As substituting for Sn in Pt2Zn3Sn2 (P63/mmc) (1 in 12) was studied in DFT-HSE06, where its substitution energy E$_{sub}$ equals 0.5 eV.
P replacing B ($\mathrm{P_{B}}$) in W$_{3}$B$_{2}$ (P4/mbm) (1 in 12) was studied in DFT-HSE06, where its electronic density of states near the Fermi level (within about 0.4 eV) equals 0.378 states/eV per atom.
Within DFT-r2SCAN, the (001) surface of Co8Cu (I4/mmm) (7.0 Å film) is found to have a net magnetization of 1.7 μB/atom.
W substituting for Ta (site 2 of 4) in Ta7Mo (P2/m) (1 in 28) was studied in r²SCAN+SOC, where its electronic density of states near the Fermi level (within about 0.4 eV) equals 1.132 states/eV per atom.
The (010) surface of BiInSe3 (Pnma) (6.1 Å film) was studied in DFT-r2SCAN, where its ionisation energy equals 5.7 eV.
The (100) face of BaCaCdAs$_{2}$ (Cmc2$_{1}$) (4.4 Å film) was studied in DFT-HSE06, where its calculated lowest direct bandgap equals 1.220 eV.
An atomically thin sheet of TaWS$_{3}$Se (Cm) (3 layers) was studied in r²SCAN+D3(BJ), where its calculated bandgap energy equals 0.0 eV.
Pd replacing Au ($\mathrm{Pd_{Au}}$) in La$_{6}$Ir$_{2}$CoAu (R3) (1 in 4) was studied in r²SCAN+SOC, where its electronic density of states near the Fermi level (within about 0.4 eV) equals 0.757 states/eV per atom.
Sb substituting for Se (site 2 of 3) in ZrMoSe3Te (P3m1) (1 in 12) was studied in r²SCAN+rVV10, where its electronic density of states near the Fermi level (within about 0.4 eV) equals 0.478 states/eV per atom.
Within DFT-PBEsol, BeNa2SnSe4 (I-42m) is found to have a hole effective mass (harmonic mean over directions) of 0.945 mₑ, a G$_{Hill}$ of 6.69 GPa, an E$_{VRH}$ of 18.93 GPa, a C$_{11}$ of 43.50 GPa, a C$_{12}$ of 40.64 GPa and a C$_{13}$ of 24.24 GPa.
Within r²SCAN+rVV10, an atomically thin sheet of Sr$_{2}$SnI$_{6}$ (C2/m) (2 layers) is found to have a calculated bandgap energy of 2.7 eV.
Within rev-vdW-DF2, a neutral Zn interstitial in La2Pd3Zn6 (P31m) (33-atom cell, from the pure elements) (remark: doubtful: it includes the strain energy of another functional's geometry) is found to have an E$_{f}$ of 0.9 eV.
Within HISS, vanadium replacing W in WAlO$_{4}$ (C2/m) (1 in 6) is found to have a calculated widest band gap in the vicinity of the Fermi level of 2.936 eV, a calculated gap between the highest occupied and lowest unoccupied levels of 2.936 eV, a total spin magnetic moment of the cell of 1 μ_B and a largest atomic spin magnetic moment of 0.843 μ_B.
A neutral Ti vacancy (site 4 of 4) in ZrNbTi6Si8 (P2/m) (32-atom cell) was studied in DFT-r2SCAN, where its electronic density of states near the Fermi level (within about 0.4 eV) equals 0.560 states/eV per atom.
Within DFT (LDA), SrZnAsF (P4/nmm) is found to have a calculated lowest direct bandgap of 0.580 eV.
Within DFT-PBEsol, ordered BaZnSe$_{0.5}$S$_{1.5}$ (Pm) is found to have a Debye temperature (elastic) of 205.8 K.
The (110) face of Hf$_{4}$PdCu (P4/mmm) (11.2 Å film) was studied in DFT-HSE06 (remark: doubtful: it includes the strain energy of another functional's geometry), where its specific surface energy equals 1.9 J m⁻².
Within MS-B86bl, the (010) face of Y$_{3}$BiTe$_{2}$ (C2/m) (13.0 Å film) is found to have an E$_{vac}$ − E$_{F}$ of 2.7 eV.
Within DFT-r2SCAN, a neutral C self-interstitial ($\mathrm{C_{i}}$) in AcCN$_{2}$F (P2$_{1}$/m) (40-atom cell) is found to have a total spin magnetic moment of the cell of 2 μ_B and a largest atomic spin magnetic moment of 0.295 μ_B.
Within DFT-PBEsol, the (11$\bar{2}$0) face of Hf$_{2}$CN$_{4}$ (P$\bar{3}$m1) (7.0 Å film) is found to have a calculated bandgap energy of 2.1 eV.
Within PBEsol+SOC, the (110) face of Pt$_{3}$Ni$_{2}$Au (P4/mmm) (3.9 Å film) is found to have an E$_{vac}$ − E$_{F}$ of 5.5 eV.
Within DFT-r2SCAN, ordered Li$_{0.5}$Na$_{0.5}$PbCl$_{3}$ (R3) is found to have a volume of 26 Å³/atom.
Mg6Pd5Sn (C2/m) was studied in rev-vdW-DF2, where its electronic density of states near the Fermi level (within about 0.4 eV) equals 0.353 states/eV per atom.
The (010) surface of GdO2 (C2/m) (3.9 Å film) was studied in SevenNet-l3i5 (machine-learned potential), where its specific surface energy equals 1.0 J m⁻².